DFT results

Calculations on TiNBr/PtSe2 bilayer with r2SCAN+rVV10 yield an areal binding energy of 12.0 meV/Å², a d_int of 3.48 Å and a potential step due to the interface dipole of -0.0623 eV.
Calculations on a film of In(101) on TaN(10−11) (ε-TaN type) with r2SCAN+rVV10 yield an ideal work of separation of 1.67 J/m², a W_adh (upper limit 2 × metal surface energy) of 1.03 J/m², a Young's contact angle of 0 ° and a metal–substrate distance of 1.84 Å.